Simulation summary

We ran DFT-r2SCAN on rocksaline MgWN2 and found that its bulk modulus is 279 GPa.
We ran DFT-r2SCAN on KSbO3-type La3Ir3O11 (remark: the magnetic order is undecided) and found that its magnetization M is 0.03 μ_B/atom.
We ran DFT-r2SCAN on CoAsS (#31) and found that its crystallographic density Dx is 6.25 g cm⁻³, its formation energy with respect to competing phases is -65 meV/atom and its cohesive energy is 4.00 eV/atom. Experiment gives CoAsS (cobaltite, Pca21) a density of 6.3 g/cm³.
We ran DFT-HSE06 on ScAsS4 (#2) and found that its theoretical minimum direct band gap is 2.17 eV and its theoretical band gap including spin-orbit coupling is 2.13 eV.